HSE06-D3(BJ)//r2SCAN+rVV10 run on Si(111) with a single fluorine atom chemisorbed on each first-layer silicon atom, etch step (*Si)3SiF + MeOH(g) → (*Si)3Si(OCH3) + HF(g) (MeOH replacing F), periodic slab with a lateral area of 1.15 nm² (remark: its k-points omit Γ, so the gap may be too wide) finished: vacuum-referenced energy of the slab's lowest unoccupied state after reaction and desorption of any volatile product = -4.95 eV